{"compound": "Ta2Mo", "space_group": "P4/mmm, #123", "method": "mBEEF", "density of states N(E) averaged over approximately E_F ± 0.2 eV [states/eV per atom]": 0.876}